gamma titanium aluminide
functional: PET-OMAD-S (machine-learned potential)
shear modulus (Hill average): 62.61 GPa
Young's modulus (Hill average): 157.1 GPa
elastic constant C11: 171.3 GPa
elastic constant C12: 59.09 GPa
elastic constant C13: 83.79 GPa
elastic constant C33: 167.8 GPa
measured: TiAl (γ, P4/mmm): shear modulus = 70.1 GPa, Young's modulus = 170 GPa (approximate value)